First-principles data

According to optB88-vdW//rev-vdW-DF2, the reaction AlH3(N(CH3)3)* → AlH2(N(CH3)3)* + H* on Al/Ni-terminated NiAl(110) precovered with 8.5 CO per nm² (periodic surface cell of 0.94 square nanometres) (remark: the same calculation in rev-vdW-DF2 missed its lab check on clean surfaces' barriers; the saddle has no imaginary mode on a rigid slab; the layer rearranges into a higher form than its reference, and a lower one may exist) has an activation barrier from the adsorbed reactant of 0.17 eV, an energy of the transition state relative to the gas-phase reactant of -0.75 eV and an energy of the transition state less that on the clean surface, both relative to the gas of 0.97 eV.
According to RPBE//rev-vdW-DF2, the formation of AlH* and hfac* from AlH(hfac)* on the Ru(0001) substrate (hfac: hexafluoroacetylacetonate) has an activation barrier from the adsorbed reactant of 1.21 eV.
At the optB88-vdW//rev-vdW-DF2 level, BF2* dissociation to BF* + F* at the (111) surface of molybdenum (remark: the same calculation in rev-vdW-DF2 missed its lab check) shows an activation barrier from the adsorbed reactant of 0.50 eV.
According to r²SCAN+rVV10//rev-vdW-DF2, the reaction iPr-dad* → 2 CH3CH(CH3)NCH* on Ni/Si-terminated NiSi(111) (iPr-dad: 1,4-diisopropyl-1,4-diazabutadiene) (remark: the same calculation in rev-vdW-DF2 missed its lab check; the surface itself rearranges; the barrier may be too low, as DFT didn't follow the whole path) has an activation barrier from the adsorbed reactant of 0.79 eV.
At the rev-vdW-DF2 level, the reaction SiH3OC(CH3)(CHC(CH3)(O))* → SiH2OC(CH3)(CHC(CH3)(O))* + H* on Co/Si-terminated CoSi2(110) (remark: this method missed its lab check; a lower, chelated state may have been missed; it probably has a faster way to split) shows an activation barrier from the adsorbed reactant of 0.28 eV.
According to RPBE//rev-vdW-DF2, the reaction CH2NH2* → CHNH2* + H* on W(110) has an activation barrier from the adsorbed reactant of 0.56 eV.
At the r²SCAN+rVV10//rev-vdW-DF2 level, *SiH3I → *SiH3 + *I on NbSi2(10-12) (Si-terminated) (remark: the same calculation in rev-vdW-DF2 missed its lab check; it probably has a faster way to split) shows an activation barrier from the adsorbed reactant of 0.25 eV and an energy of the transition state relative to the gas-phase reactant of -0.28 eV.
According to rev-vdW-DF2, the reaction Ni(acac)* → Ni* + acac* on Ni(111) (acac: acetylacetonate) (remark: this method missed its lab check) has an activation barrier from the adsorbed reactant of 0.71 eV.
At the optB88-vdW//rev-vdW-DF2 level, CH2CHC* dissociation to CHCHC* + H* at the (111) surface of iridium (remark: the same calculation in rev-vdW-DF2 missed its lab check) shows an activation barrier from the adsorbed reactant of 0.81 eV.
At the rev-vdW-DF2 level, the reaction CH4* → CH3* + H* on Al-terminated RuAl(100) precovered with 7.4 CH3 per nm² (periodic surface cell of 1.07 square nanometres) (remark: this method missed its lab check on clean surfaces' barriers; the layer rearranges into a higher form than its reference, and a lower one may exist) shows an activation barrier from the adsorbed reactant of 1.79 eV, a reverse activation barrier from the separately adsorbed products of 1.09 eV, an energy of the transition state relative to the gas-phase reactant of 1.67 eV and an energy of the transition state less that on the clean surface, both relative to the gas of 0.29 eV.
According to r²SCAN+rVV10//rev-vdW-DF2, the cleavage reaction C2H2(a) → 2 CH(a) on the CHC-covered Rh(111) facet (3.0 CHC per square nanometre) (periodic surface cell of 1.01 square nanometres) (remark: the same calculation in rev-vdW-DF2 missed its lab check on clean surfaces' barriers; the slab's lower magnetic state isn't used) has an activation barrier from the adsorbed reactant of 0.87 eV and a reverse activation barrier from the separately adsorbed products of 1.18 eV.
According to RPBE//rev-vdW-DF2, the reaction PH2* → PH* + H* on Si-terminated NiSi2(111) has an activation barrier from the adsorbed reactant of 0.88 eV.